| compound | system | functional | remark | quadrupole coupling C_Q of ¹⁷O [MHz] |
|---|---|---|---|---|
| amorphous InGaZnO4 | O atom (bonded to 3 In and 1 Zn; 3.25 Å from the defect) at an O vacancy (charge +2; the missing O was bonded to 2 In, 1 Ga and 1 Zn; nearest metals Ga at 2.1 Å, In at 2.4 Å, Zn at 2.6 Å, In at 2.8 Å and Zn at 3.2 Å) | LAK on r2SCAN geometries | such values missed their lab check; a learned potential made the glass; includes a lasting rearrangement of the glass | -2.47 |